DFT results

GGA-PBEsol predicts that CaPbNb2O6 (Amm2, No. 38) (ε_[100] = -3%, uniaxial) has an electronic density of states near the Fermi level (within about 0.2 eV) of 0.320 states/eV per atom, an energy difference ΔE with respect to the unstrained lattice of 12.38 meV/atom and a longitudinal stress in uniaxial tension (+) or compression (−) of -10.92 GPa.
BLYP predicts that B2 NiAl (Pm-3m) has an electronic density of states near the Fermi level (within about 0.2 eV) of 0.428 states/eV per atom and an average electron speed at the Fermi level of 7.006 10⁵ m/s.
vdW-DF-cx predicts that WIrO4 (Pmmm, No. 47) (ε_[100] = +1%, uniaxial) has an electronic density of states near the Fermi level (within about 0.4 eV) of 0.480 states/eV per atom.
GGA-PBEsol gives Cs2YAsSe (P-6m2, No. 187) (ε_[11-20] = +1.6%, uniaxial) a V/N of 42.6 Å³/atom.
HSE06 hybrid DFT gives ZrHfN2 (P-6m2) a calculated bandgap energy of 0.00 eV.
HSE06@PBE gives HfZr3O8 (P-4m2, No. 115) (ε_[001] = +2.4%, uniaxial) a calculated smallest direct gap of 6.213 eV.
HSE06 hybrid DFT gives Ga3PSb2 (P3m1, No. 156) a calculated bandgap energy of 0.00 eV.
GGA-PBEsol predicts that Ga2AlAs3 (I-4m2) has a calculated density of 4.750 g/cm^3, an average nearest-neighbor distance of 2.455 Å, an a of 4.013 Å, a c-axis lattice parameter of 16.99 Å and an average distance from the As site to its 4 nearest neighbors of 2.455 Å.
optB88-vdW predicts that Sn2GeSi5 (P3m1, No. 156) has an electronic density of states near the Fermi level (within about 0.2 eV) of 0.192 states/eV per atom.
GGA-PBEsol gives Y4Al4Ge3Si (Amm2, No. 38) (under biaxial strain of +1% in the (001) plane) an electronic density of states near the Fermi level (within about 0.4 eV) of 0.310 states/eV per atom, an energy difference ΔE with respect to the unstrained lattice of 2.100 meV/atom and a mean in-plane stress (negative in compression) of 1.767 GPa.
GGA-PBE predicts that wurtzite cadmium selenide (P6_3mc, No. 186) (under biaxial strain of -1.2% in the (0001) plane) has a minimum optical phonon frequency ω_min at the Γ point (imaginary modes negative) of 31.38 1/cm.
MACE-MPA-0 (machine-learned potential) gives CoPtSn4 (P4/mmm, No. 123) a bulk modulus K of 87 GPa.